tetragonal ZrSiTe [P4/nmm] by DFT-LDA -> E_f -0.9 eV/atom
romarchite (SnO), relaxed from Cmce form 2 by DFT-LDA (remark: doubtful: it includes the strain energy of another functional's geometry) -> E_f -1.5 eV/atom [expt.: formation enthalpy = -68.4 kcal/mol (single crystal, 298 K)]
rhombohedral ScLa2AlO6 [R3] by DFT (PBEsol) -> E_f -3.3 eV/atom
rhombohedral TaNbSi2 [R-3m] by MACE-MPA-0 (machine-learned potential) -> E_f -0.1 eV/atom
monoclinic AuFeV2O7 [C2] by DFT (PBE) -> E_f -1.7 eV/atom
trigonal ZnSiN2 [P3m1] by DFT (PBEsol) -> E_f -0.6 eV/atom
orthorhombic Pt2PbSi [Pmc21] by DFT (PBE) -> E_f -0.3 eV/atom
cubic SrSnCrNbO6 [F-43m] by DFT (PBE) (remark: not the ground state) -> E_f -2.3 eV/atom
rhombohedral BiAlO3 [R3m] by DFT (PBEsol) -> E_f -2.2 eV/atom
tetragonal TaWRh3Co3 [P-4m2] by SevenNet-0 (machine-learned potential) -> E_f -0.3 eV/atom
Co2NiAg [R3m] by r2SCAN meta-GGA (remark: doubtful: it includes the strain energy of another functional's geometry) -> E_f 0.2 eV/atom
CaMgAsI [Pmm2] by PBE+SOC -> E_f -1.0 eV/atom